[HSE06 with spin-orbit coupling] rhombohedral Ag2PbSeI2 [No. 160]: overall single-axis fraction of the CBM spin texture (HSE06) = 50 %, offset of the smallest direct gap above the band gap from the HSE06 hybrid functional with spin-orbit interaction = 0.03 eV, HSE06 VBM valley splitting = 0.000 meV